Computed values

Within DFT-PBEsol, InRuO3 [Pnma] is found to have a total magnetic moment per atom of 0.2 μB per atom. Within DFT (r2SCAN), Mo3InO9 [P6mm] is found to have a volume of 14 Å3/atom.